Calculated properties

According to PBE, MgBi2SnO6 (Cm) (at 7.5 GPa) has a longest center-to-vertex distance in the Bi coordination polyhedron of 2.526 Å and a volume change of -8.000 %.
At the PBEsol level, TaBiSr2O6 (Amm2, #38) (+2% biaxial strain in the (010) plane) shows a longest center-to-vertex distance in the Bi coordination polyhedron of 2.396 Å and a relative change in the (010) interplanar spacing of -1.677 %.
At the PBE+D3(BJ) level, Bi4Te3SSe2 (Pm) (-1% uniaxial strain along [001]) shows a longest center-to-vertex distance in the Bi coordination polyhedron of 3.259 Å and a mean strain normal to the load axis of 0.274 %.
According to PBEsol, monoclinic TaBiBa2O6 (-0.5% biaxial strain in the (001) plane) has a longest center-to-vertex distance in the Bi coordination polyhedron of 2.339 Å and a relative change in the (001) interplanar spacing of 0.500 %.
At the PBE+D3(BJ) level, BiSeI (Pnma, #62) (-0.8% uniaxial strain along [010]) shows a longest center-to-vertex distance in the Bi coordination polyhedron of 2.858 Å and a mean strain normal to the load axis of 0.279 %.
According to PBEsol, Bi2Al2Li3 (C2/m, #12) (+2% biaxial strain in the (010) plane) has a longest center-to-vertex distance in the Bi coordination polyhedron of 3.014 Å and a relative change in the (010) interplanar spacing of -0.876 %.
At the PBE+D3(BJ) level, CuBiSCl2 (Cmcm) (-2% uniaxial strain along [100]) shows a longest center-to-vertex distance in the Bi coordination polyhedron of 3.119 Å and a mean strain normal to the load axis of 0.792 %.
According to PBEsol, Cd3PBi (Cmme, #67) (at 1 GPa) has a longest center-to-vertex distance in the Bi coordination polyhedron of 3.293 Å and a volume change of -2.006 %.
At the PBE level, BiCu2SbS4 (P21/m, #11) (-1.2% uniaxial strain along [010]) shows a longest center-to-vertex distance in the Bi coordination polyhedron of 2.681 Å and a mean strain normal to the load axis of 0.364 %.
According to r2SCAN, BiOBr (Pnma, #62) (+1.5% biaxial strain in the (001) plane) has a longest center-to-vertex distance in the Bi coordination polyhedron of 2.268 Å and a relative change in the (001) interplanar spacing of -0.848 %.
At the PBE+D3(BJ) level, Bi2Sb2STe5 (Pm) (+4.5% uniaxial strain along [100]) shows a longest center-to-vertex distance in the Bi coordination polyhedron of 3.277 Å and a mean strain normal to the load axis of -1.548 %.
According to PBEsol, Al4P2BiSb (Pmm2, #25) has a longest center-to-vertex distance in the Bi coordination polyhedron of 2.673 Å.